DFT results

an isolated slab with 6 metal-atom layers built from bulk antipolar Pbca ZrO2 in the (001) orientation (indexed using lattice parameters 10.1, 5.3 and 5.1 Å, nothing adsorbed, 2 Y-for-Zr substitution(s) with 1 O vacancy per 53 Å² cell, dopants at the film center) was studied in r²SCAN+rVV10 (remark: not checked against measurements; the doped film is only metastable), where its ⟨ECoN⟩ of Y equals 6.95, its average length of the bonds formed by yttrium equals 2.292 Å, its average q_Bader(Y) equals 2.25 e, its Y–Y nearest-neighbour separation equals 4.87 Å, its minimum distance r_min from Y to the O vacancy site equals 3.28 Å and its average bond vector change in regions remote from the dopants equals 0.14 Å.